At the r2SCAN level, Pt$_5$PdCo$_2$Ni$_4$ in Imm2 (remark: doubtful: the run may have ended in a false, metastable or unconverged electronic or spin state) shows a density of electronic states g(E) within roughly 0.4 eV on either side of the Fermi level of 0.927 states/eV per atom.

According to PET-OMat-S (machine-learned potential), Zr substituting for Ta in ScTaFe4 in F-43m (1 in 4) has a substitutional energy of -0.46 eV.

At the r2SCAN+rVV10 level, Mg$_2$VI$_6$ in C2/m shows an enthalpy of formation of -1.37 eV/atom.

According to r2SCAN+SOC, the (010) surface of MgPtPd4 in Cmmm (5.8 Å film) has a density of electronic states g(E) within roughly 0.2 eV on either side of the Fermi level of 1.130 states/eV per atom.

At the HSE06+D3(BJ) level, a nanosheet of ordered Hf$_{0.75}$Ti$_{0.25}$S$_{0.75}$Se$_{1.25}$ in Pm (1 layer) shows an ionization energy of 6.14 eV.

According to rVV10, a neutral vacant Br site ($\mathrm{Va_{Br}}$) in NbOBrI$_2$ in C2 (30-atom cell) has a net magnetic moment of the simulation cell (spin only) of 1 Bohr magnetons.

According to PBEsol+DMFT, a film, in (11$\bar{2}$0) orientation, of BaPdAs (about 9 Å thick, with Pt for the outermost Pd) has a largest lasting magnetic moment of any d shell in the paramagnetic regime of 0.033 Bohr magnetons, a maximum short-time (τ = 0) d-shell moment of 0.642 Bohr magnetons and a quasiparticle mass renormalisation of 1.007.

According to r2SCAN, Ta substituting for Pd in L12 FePd3 in Pm-3m (1 in 24) (remark: doubtful: the average over energy may be far from the value at the Fermi level itself, and can even change the other way) has a density of electronic states g(E) within roughly 0.4 eV on either side of the Fermi level of 0.715 states/eV per atom and a degree of spin polarisation around E$_F$ of -48.90 %.

At the SG4 level, the (001) surface of KICl2 in C2/c (17.3 Å film) shows a calculated E$_{gap}$ of 2.42 eV.

At the r2SCAN+rVV10 level, a neutral Ga vacancy in Fe7Ga in I4/mmm (32-atom cell) shows a density of electronic states g(E) within roughly 0.4 eV on either side of the Fermi level of 0.634 states/eV per atom, a degree of spin polarisation around E$_F$ of -51.23 %, a net magnetic moment of the simulation cell (spin only) of 72.99 Bohr magnetons and a maximum spin magnetic moment on a single atom of 2.860 Bohr magnetons.

At the vdW-DF-cx level, CsCl-type osmium monosilicide shows a density of electronic states g(E) within roughly 0.4 eV on either side of the Fermi level of 0.155 states/eV per atom.

At the PBEsol+DMFT level, Ti$_2$Au in I4/mmm shows a largest lasting magnetic moment of any d shell in the paramagnetic regime of 0.089 Bohr magnetons, a maximum short-time (τ = 0) d-shell moment of 1.663 Bohr magnetons and a quasiparticle mass renormalisation of 1.168.

According to BEEF-vdW, the (100) surface of Co2PtNi4 in Imm2 (6.3 Å film) has a net magnetization of 0.98 μB/atom.

According to r2SCAN, a neutral vacant Hf site ($\mathrm{Va_{Hf}}$) (site 2 of 2) in Hf$_3$PtSe$_8$ in P$\bar{3}$m1 (36-atom cell, from the pure elements) (remark: doubtful: it includes the strain energy of another functional's geometry) has a formation enthalpy of 8.12 eV.

At the LDA level, Ni on the B site ($\mathrm{Ni_{B}}$) in magnesium boron nitride in P4/mmm (1 in 4) (remark: doubtful: the moment doesn't fit the electron count, so bands are partly filled on this k-mesh) shows a net magnetic moment of the simulation cell (spin only) of 1.756 Bohr magnetons and a maximum spin magnetic moment on a single atom of 0.890 Bohr magnetons.

At the PBEsol level, the (010) surface of CrAs2 in Cmc21 (22.7 Å film) shows a workfunction of 4.86 eV.